Computed values

compound & space group & system & method & remark & substitutional energy [eV] \\
\hline
chalcopyrite AgAlTe$_{2}$ & - & indium on the aluminum site (InAl), site fraction 1/10 & PET-OMat-S (machine-learned potential) & - & 0.30 \\
CdBr$_{2}$ & - & gold on the cadmium site (AuCd) in a sheet, site fraction 1/12 & DFT-r2SCAN & - & 3.04 \\
Nb6AlSiC4 & P-6m2 & Cl substituting for C (site 2 of 2), 1 in 16 & DFT-PBEsol & - & 2.82 \\
BaHfAl4 & F-43m & Zr substituting for Hf, 1 in 4 & DFT-PBE & - & -0.49 \\
AuSn$_{2}$In$_{2}$ & C2 & silver on the gold site (AgAu) (site 1 of 2), site fraction 1/6 & DFT-r2SCAN & - & 0.65 \\
Pb$_{2}$CGe & R3m & nitrogen on the carbon site (NC), site fraction 1/7 & PET-OMAD-S (machine-learned potential) & - & -1.30 \\
NbMo$_{3}$C$_{2}$N$_{2}$ & P3m1 & sulfur on the nitrogen site (SN) (next to 3 Mo and 3 Nb), biaxial ε$_{∥}$ = +1.2% on (0001), doping level 1/8 & DFT-r2SCAN & - & 1.48 \\
ordered Cd$_{0.5}$Hg$_{0.5}$Se$_{0.5}$Te$_{0.5}$ & R3m & aluminum on the cadmium site (AlCd), site fraction 1/7 & PET-OMat-S (machine-learned potential) & - & -0.01 \\
In6SbAs2P3 & P31m & Fe substituting for In (next to 2 As, 1 P and 1 Sb), 1 in 18 & DFT-r2SCAN & - & 1.27 \\
WC-type NbN & P$\bar{6}$m2 & phosphorus on the nitrogen site (PN), biaxial ε$_{∥}$ = -0.5% on (0001), doping level 1/27 & PW91 & doubtful: it includes the strain energy of another functional's geometry & 3.46 \\
ordered PtSSe$_{0.5}$Te$_{0.5}$ & P3m1 & chlorine on the sulfur site (ClS) (site 2 of 2), site fraction 1/8 & PBE+D3(BJ) & - & 0.47 \\
NbVN2 & Pmm2 & Ta substituting for V, 1 in 8 & PET-OMat-S (machine-learned potential) & - & -0.21 \\
Pt2GeSi & Pmc21 & Sb substituting for Ge, 1 in 8 & DFT-PBEsol & - & 1.09 \\
ordered Sn$_{0.25}$Si$_{0.75}$C & P$\bar{4}$3m & nitrogen on the carbon site (NC), site fraction 1/16 & DFT-r2SCAN & - & 0.02 \\
delta3-MoN & - & tungsten on the molybdenum site (WMo) (site 1 of 2), site fraction 1/16 & DFT-r2SCAN & doubtful: it includes the strain energy of another functional's geometry & 0.41 \\
InGaNSb & R3m & cadmium on the gallium site (CdGa), site fraction 1/7 & MACE-MPA-0 (machine-learned potential) & - & 0.98 \\